Calculated properties

1. Bi1 Sb1 Sn1 Te4, atomically thin sheet: HSE06@PBE calculated smallest direct gap 1.052 eV
2. Ag1 Au3 Pd2 (C2/m, monoclinic), biaxial ε_∥ = +0.5%, (001) plane: r²SCAN density of states within about 0.2 eV of the Fermi level 0.315 states/eV per atom, energy relative to the unstrained cell 0.541 meV/atom, mean in-plane stress, positive in tension 0.972 GPa
3. C1 Pb1 Sn1 Ti1 (Pmm2, orthorhombic), under 1 GPa pressure: DFT-LDA volume 20.9 Å³/atom
4. rock-salt LaP (Fm-3m), +2.4% shear strain between [110] and [001]: AM05 calculated band gap 0.00 eV